First-principles data

compound, symmetry, functional, atomic volume [A^3/atom]
Hf3MoAs6, Pmc21, r2SCAN+rVV10, 18